Task: estimate the PET-OMat-S (machine-learned potential) result for tetragonal ordered Ba0.75Ca0.25Se [#123].
Answer: incompressibility 37 GPa

Q: What does r2SCAN give for cubic MgTiRhAl [#216]?
A: The incompressibility is 141 GPa.

Q: What does HSE06 give for cubic ordered Hf0.5Zr0.5Re2 [#216]?
A: The incompressibility is 278 GPa.

Q: What does HSE06 give for L12 TiNi3 [#221]?
A: The incompressibility is 212 GPa.

Task: estimate the vdW-DF-cx result for rhombohedral BaLaTe2 [#166].
Answer: incompressibility 48 GPa

Q: What does PET-MAD-S 1.6 (machine-learned potential) give for tetragonal CaTiPt2Ga [#119]?
A: The incompressibility is 114 GPa.

Task: estimate the MACE-MPA-0 (machine-learned potential) result for Sc3In2Al [P4/mmm].
Answer: incompressibility 65 GPa

Task: estimate the PBEsol result for Nb4Rh [I4/m].
Answer: incompressibility 206 GPa

Q: What does PET-OMat-S (machine-learned potential) give for rhombohedral Ba2SrMn2O8 [#166]?
A: The incompressibility is 69 GPa.

Task: estimate the PBEsol result for monoclinic Sc6AsP2S3 [#12].
Answer: incompressibility 102 GPa

Task: estimate the PBEsol result for SrSnF6 [P312].
Answer: incompressibility 26 GPa

Task: estimate the LDA result for tetragonal RuIr [#123].
Answer: incompressibility 391 GPa

Task: estimate the MACE-MPA-0 (machine-learned potential) result for cubic MoIn4 [#229].
Answer: incompressibility 73 GPa

Task: estimate the HSE03 result for HfV3S6 [R-3].
Answer: incompressibility 43 GPa

Task: estimate the PBEsol result for monoclinic Cs2RbInF4 [#10].
Answer: incompressibility 30 GPa

Task: estimate the HSE06 result for orthorhombic YSc2InN4 [#65].
Answer: incompressibility 197 GPa